Simulation summary

| crystal | space group | method | result |
|---|---|---|---|
| monoclinic K2Cu2HgCl6 | C2/m, No. 12 | r2SCAN with spin–orbit coupling | r2SCAN gap with the coupling 0.65 eV |
| tetragonal TiTa2Sb | P42/mmc, No. 131 | DFT-r2SCAN | states at Fermi level with spin-orbit coupling 1.00 per eV per atom |
| cubic SrAu4Te | F-43m, No. 216 | DFT-r2SCAN | permittivity at 633 nm (ε1) 12; permittivity at 633 nm (ε2) 31 |
| tetragonal Rb2MgSnSe4 | I-42m, No. 121 | r2SCAN+rVV10 | mean Bader charge (Rb) 0.80 e; mean Bader charge (Mg) 1.64 e; mean Bader charge (Sn) 1.26 e; mean Bader charge (Se) -1.12 e |
| orthorhombic Y3Ge2S | Immm, No. 71 | DFT-r2SCAN | reflectance (450 nm) 30 %; reflectance (550 nm) 34 %; reflectance (633 nm) 39 %; reflectance (650 nm) 40 % |
| Cu3Ag3Zn2 | Amm2 | DFT-r2SCAN | plasma frequency 7.80 eV; rms Fermi velocity 11.3 ×10⁵ m/s; resistivity times mean free path 9.68 ×10⁻¹⁶ Ω m²; lowest plasma frequency 7.18 eV; highest plasma frequency 8.82 eV; resistivity times mean free path along best axis 7.76 ×10⁻¹⁶ Ω m² |
| monoclinic RhPSe | P21/c, No. 14 | DFT-r2SCAN | hole mass (at 8° from [10−1]) 0.18 m_e; hole mass (at 9° from [101]) 0.41 m_e; hole mass (along b) 0.87 m_e |
| Sr2AlPaO6 | P21/c | DFT-r2SCAN | volume 13.3 Å³ per atom |
| Mn2NiCuN | P4/mmm | DFT-r2SCAN | mean interband ε2 from 800 to 2500 nm 18 |
| trigonal Y2MgRh3 | P-3m1, No. 164 | DFT-r2SCAN | shear modulus 47.5 GPa; Young's modulus 126 GPa; Poisson ratio 0.32; density 7.74 g/cm³; hydrostatic bulk modulus 118 GPa; universal anisotropy index 0.01 |
| cubic ScPd6Cu | Fm-3m, No. 225 | DFT-r2SCAN | states at the Fermi level 0.81 per eV per atom |
| orthorhombic Sr2GeS4 | Ama2, No. 40 | r2SCAN+rVV10 | electron density of states mass 0.59 m_e; effective density of conduction states at 300 K 1.1e+19 per cm³; distance to the next conduction band 0.54 eV; hole mass 2.0 m_e; hole density of states mass 2.2 m_e; effective density of valence states at 300 K 8.2e+19 per cm³ |
| tetragonal CH10BN3 | I41/amd, No. 141 | r2SCAN+rVV10 | distance to the next valence band 0.00 eV |
| Cr3MnAs4 | P2/m | DFT-r2SCAN | formation energy -0.42 eV per atom |
| rhombohedral Ca2Pd3Al | R-3m, No. 166 | DFT-r2SCAN | field gradient Vzz (Ca) 0.55 ×10²¹ V/m²; field gradient's asymmetry (Ca) 0.00; quadrupole coupling size (Ca) 0.546 MHz; highest NQR line (Ca) 0.117 MHz; field gradient Vzz (Pd) -11.3 ×10²¹ V/m²; field gradient's asymmetry (Pd) 0.76 |
| monoclinic CaMg5Sn6 | C2/m, No. 12 | DFT-r2SCAN | reflectance (450 nm) 69 %; reflectance (550 nm) 63 %; reflectance (633 nm) 64 %; reflectance (650 nm) 64 % |
| RhCu2Zn | I-4m2 | DFT-r2SCAN | plasma frequency 5.85 eV; rms Fermi velocity 6.88 ×10⁵ m/s; resistivity times mean free path 9.98 ×10⁻¹⁶ Ω m²; lowest plasma frequency 5.40 eV; highest plasma frequency 6.66 eV; resistivity times mean free path along best axis 7.63 ×10⁻¹⁶ Ω m² |
| tetragonal Ir5Ga4Al | P4/mmm, No. 123 | DFT-r2SCAN | interband ε2 (0.5 eV) 31; interband ε2 (0.75 eV) 29; interband ε2 (1 eV) 26; interband ε2 (1.25 eV) 24; interband ε2 (1.5 eV) 21; interband ε2 (2 eV) 16 |
| monoclinic KMn(CO3)(PO4) | P21, No. 4 | r2SCAN+U | hole mass (along b) 1.6 m_e; hole mass (along [101]) 4.3 m_e |
| tetragonal Ta2GaSb3 | P-4m2, No. 115 | DFT-r2SCAN | band centre from the Fermi level (filled shells, Sb 5s) -10.22 eV; electrons per atom (filled shells, Sb 5p) 3.3; band centre from the Fermi level (filled shells, Sb 5p) -4.03 eV |
| Hf2ON2 | Cc | DFT-r2SCAN | mean Bader basin volume (Hf) 10.7 Å³; mean Bader basin volume (O) 13.0 Å³; mean Bader basin volume (N) 14.2 Å³ |
| monoclinic Ti5Pd5Cu2 | C2/m, No. 12 | DFT-r2SCAN | electrons per atom (filled shells, Ti 3d) 2.8; band centre from the Fermi level (filled shells, Ti 3d) -1.91 eV; electrons per atom (filled shells, Pd 4d) 9.2; band centre from the Fermi level (filled shells, Pd 4d) -3.89 eV; electrons per atom (filled shells, Cu 3d) 9.7; band centre from the Fermi level (filled shells, Cu 3d) -3.00 eV |
| CdGaAlS4 | I-4 | DFT-HSE06 | calculated band gap 3.57 eV |
| tetragonal Sc6FeCo | I4/mmm, No. 139 | DFT-r2SCAN | interband ε2 (0.5 eV) 30; interband ε2 (0.75 eV) 38; interband ε2 (1 eV) 37; interband ε2 (1.25 eV) 25; interband ε2 (1.5 eV) 21; interband ε2 (2 eV) 13 |